formula; space group; method; remark; formation energy [eV/atom]; measured
Ge4N4SO; Cm; LDA; -; -0.5; -
monoclinic Co6FeHf2; C2/m; r2SCAN; -; -0.2; -
monoclinic ordered Ag3PTe0.5S3.5; Pm; r2SCAN; -; -0.2; -
monoclinic GaGeMg2; P2_1/m; LDA; doubtful: it includes the strain energy of another functional's geometry; -0.2; -
tetragonal NbNi; P4/mmm; r2SCAN; -; -0.1; NbNi (phase not stated): formation enthalpy -45.2 kJ/mol
hexagonal Mg2PtSn; P6_3/mmc; PET-OMat-S (machine-learned potential); -; -0.6; -
hexagonal CoSiTi; P-62m; LDA; doubtful: it includes the strain energy of another functional's geometry; -0.9; -
TiMoC2; R-3m; LDA; doubtful: it includes the strain energy of another functional's geometry; -0.5; -
hexagonal CrRh3; P-6m2; HSE06; doubtful: it includes the strain energy of another functional's geometry; 0.2; -
rhombohedral Fe4Mn3; R3m; MACE-MPA-0 (machine-learned potential); not the ground state; 0.0; -
orthorhombic ordered Sn1.5Ge2.5C; Imm2; r²SCAN+rVV10; doubtful: it includes the strain energy of another functional's geometry; 0.5; -
Hf3Cu4Si2; P-62m; rSCAN; doubtful: it includes the strain energy of another functional's geometry; -0.5; -